DFT results

Crystal & Space group & Case & Theory & Remark & Result \\
\hline
Ti3Ni4Sb4 & I-42m & at 600 K & r2SCAN & - & lattice thermal conductivity within one 100 nm grain (a) 3.4 W/(m K); lattice thermal conductivity within one 100 nm grain (b) 3.4 W/(m K); lattice thermal conductivity within one 100 nm grain (c) 3.0 W/(m K) \\
KCrO3Cl & P21/c & - & r2SCAN & - & isochoric specific heat at 298 K 0.676 J/(g K) \\
Sr3Sc2O5Te & P4/mmm & - & r2SCAN & has imaginary modes & most imaginary phonon frequency -69 cm-1; highest phonon frequency 820 cm-1; highest longitudinal phonon frequency at gamma 819 cm-1 \\
Ga2Te2Se & Cc & at 600 K & r²SCAN+rVV10 & - & lattice thermal conductivity 1.1 W/(m K); isotopically pure lattice thermal conductivity 1.1 W/(m K); lattice thermal conductivity in 100 nm grains 0.80 W/(m K); lattice thermal diffusivity 0.77 mm²/s; isochoric heat capacity 1.39 MJ/(m³ K); heat capacity weighted anharmonic linewidth percent of frequency 3.2 \\
Sr4Al6WO16 & I-43m & - & r2SCAN & - & nearest neighbours (Al–O) 1.74 Å; nearest neighbours (W–O) 1.77 Å; nearest neighbours (Sr–O) 2.41 Å \\
Cu2CdSnSe2S2 & C2 & - & HSE06+SOC & - & undoped Seebeck coefficient (600 K) -464 μV/K; undoped Seebeck coefficient (900 K) -293 μV/K \\
In3PO4 & P63 & - & r2SCAN & signs depend on the cell's orientation & second-harmonic coefficient (d33) -33.9 pm/V; second-harmonic coefficient (d31) -3.31 pm/V \\
LaNb3O9 & P21/m & mobile holes (h⁺) & HSE06+SOC & The holes are so heavy that they may hop rather than move in bands, which the calculation assumes & Seebeck coefficient at 600 K (doping 1e+18 per cm³) 840 μV/K; Seebeck coefficient at 600 K (doping 1e+19 per cm³) 642 μV/K; Seebeck coefficient at 600 K (doping 1e+20 per cm³) 444 μV/K; Seebeck coefficient at 600 K (doping 1e+21 per cm³) 248 μV/K \\